Computed values

| Compound | Space group | Functional | Result |
|---|---|---|---|
| trigonal NiCu2Al3 | No. 164 | r²SCAN | density 5.93 g/cm^3; energy above the convex hull of competing phases 34 meV/atom; E_coh per atom 4.25 eV/atom; DOS at the Fermi level 0.18 per eV per atom |
| orthorhombic Tc3Ge2As | No. 62 | r²SCAN+rVV10 | density 9.44 g/cm^3; energy above the convex hull of competing phases 73 meV/atom; DOS at the Fermi level 0.84 per eV per atom |
| tetragonal LiCoPt2 | No. 123 | r²SCAN | density 14.07 g/cm^3; energy above the convex hull of competing phases 104 meV/atom; E_coh per atom 4.74 eV/atom; DOS at the Fermi level 0.56 per eV per atom |
| cubic MgPt3 | No. 221 | r²SCAN | density 16.70 g/cm^3; E_coh per atom 5.31 eV/atom; DOS at the Fermi level 0.943 per eV per atom |